First-principles data

## Hf₃Se₅S in P31m
MACE-MPA-0+D3(BJ) (machine-learned potential) results
volume: 23.4 Å³ per atom